Computed values

[HSE06 on r2SCAN geometries] amorphous 1:3:2 indium-gallium-zinc oxide, O atom (bonded to 1 Ga and 3 Zn; 2.96 Å from the defect) at interstitial H (charge +1; as a hydroxyl; nearest metals Ga at 2.3 Å, Ga at 2.4 Å, Zn at 2.5 Å, Zn at 2.9 Å and Ga at 3.1 Å) (remark: such values missed their lab check; a learned potential made the glass; includes a lasting rearrangement of the glass): NQCC C_Q for ¹⁷O = 1.88 MHz
[r2SCAN+rVV10] hydroxylated m-ZrO2(001) with 7.5 bridging OH/nm², band of the symmetric Zr-O stretch of OH bonded to Hf and two Zr (one mode per cell) at the reacting site after the step O-H* + HfCl4 → O-HfCl3* + HCl, A_cell = 1.1 nm² (remark: the product may have lower forms; less sure, as it couples to atoms that were held): proportion of the band due to the named motion = 65 %
[hybrid DFT (HSE06)] near-interface W_Hf in an a-HfO2/a-SiO2 stack, 0.3 Å from interface 2 in a-HfO2, coordinated by 7 O (remark: one site in one model; this method missed its lab check): isotropic 183W hyperfine parameter at the most spin-polarized atom in charge state -3 = 9.4 MHz
[r2SCAN ΔSCF on r2SCAN+rVV10 geometries] amorphous HfO2 with 6.7 OH groups/nm², surface Hf atom (bonded to 6 O; 1.7 Å below the adsorbate-free surface's top heavy atom; one of 3 alike) beside reacted SiH2 (turned into H3OSi (with OH from the slab, on O)), surface concentration Γ = 0.84 nm⁻² (remark: its lab check passed, but had no case like this; one small patch, and a learned potential made the glass; other products may be lower; less sure, as electrons probably drifted into a level that the hole pulls down; less sure for a transition metal in a compound): Hf 4f7/2 relative binding energy (substrate line set to zero) = -0.63 eV, Hf 4f7/2 core-level shift from the substrate line (final-state part only) = -0.47 eV
[DFT-PBEsol] hydroxylated α-Al2O3(1-102), with 4.1 terminal OH and 4.1 bridging OH per nm², band of the bend of OH bonded to Al (the lower in wavenumber of 2 such; one mode per cell) at the reacting site after the step O-H* + HfCl4 → O-HfCl3* + HCl, 1.2 nm² cell (remark: not checked against measurements; the product may have lower forms; rough, from few k-points): I_IR per cell (in-plane, x + y) = 150 km/mol
[harmonic transition-state theory on RPBE//rev-vdW-DF2] chd* → cyclo[CH2CHCHCHCHCH]* + H* on Ir(111) with 2.9 PF3 nm⁻² preadsorbed, 1.03 nm² cell, chd: 1,3-cyclohexadiene (remark: may be too fast, as any rise to the separated fragments isn't counted): log10 of the forward rate coefficient in s⁻¹ at 200 °C = 5.9, log10 of the forward rate coefficient in s⁻¹ at 300 °C = 7.2, log10 of the forward rate coefficient in s⁻¹ at 400 °C = 8.1
[DFT (r2SCAN)] 4H-SiC (space group P6_3mc, hexagonal), B_Si–Mg_Si complex, on two quasi-cubic Si lattice sites, total spin moment 2 μB in the -1 charge state and 1 μB in the -2 charge state (remark: the spin is unsure; such values missed their lab check): 0 K emission peak width (FWHM) for capture of a CBM electron by the -1 charge state = 0.36 eV, emission linewidth at 0 K for hole capture by the -2 charge state = 0.27 eV
[HSE06 on r2SCAN geometries] amorphous 2:1:2 indium-gallium-zinc oxide, metal with a share of the trapped electrons at an O vacancy (charge 0) (remark: such values missed their lab check, which had only other elements; a learned potential made the glass; some sites may ionize in a larger cell): ¹¹⁵In C_Q magnitude (mean of 20 In sites) = 216 MHz, ¹¹⁵In nuclear quadrupole coupling constant C_Q (absolute value, minimum over 20 indium sites) = 68 MHz, upper end of the range of ¹¹⁵In C_Q magnitudes at 20 indium sites = 394 MHz, 1σ variation over 20 In sites in the unsigned ¹¹⁵In NMR quadrupolar coupling C_Q = 96 MHz, ¹¹⁵In NMR quadrupolar coupling magnitude abs(C_Q), averaged over the 3 sites with 3 In–O bonds each = 334 MHz, ¹¹⁵In NMR quadrupolar coupling magnitude abs(C_Q), averaged over the 12 sites with 4 In–O bonds each = 210 MHz